r²SCAN run on ThMg2 in P63/mmc, hexagonal finished: net magnetic moment μ = 0.00 μ_B/atom